We ran HISS on the C_O–V_O pair in monoclinic hafnium oxide in P2_1/c (on the O site with 4 Hf neighbours at a mean 2.20 Å and the O site with 3 Hf neighbours at a mean 2.08 Å, net spin 1 μB at charge +1 and 0 μB at charge 0) (remark: one charge is never the lowest (negative U); the host also self-traps holes; from an extrapolated curve; such barriers missed their lab check, and real ones can be far lower) and found that its classical hole trapping barrier from configuration-coordinate potential energy curves, defect charge 0 before capture is 1.00 eV.